Computed values

formula, case, method, Rh-O distance (breaking bond) [Å], Mayer bond order for the Rh-O bond being cleaved, Si-I distance (breaking bond) [Å], Mayer bond order for the Si-I bond being cleaved, distance between the Rh and I atoms of the bond being made [Å], Mayer bond order of the forming Rh-I bond
the transition state of the gas-phase ligand exchange Rh(hfac)(CO)2 + SiH2I2 → RhI(CO)2 + SiH2IOC(CF3)(CHC(CF3)(O)), singlet path; hfac: hexafluoroacetylacetonate, ωB97X-D3(BJ), 2.11, 0.20, 2.72, 0.66, 2.65, 0.62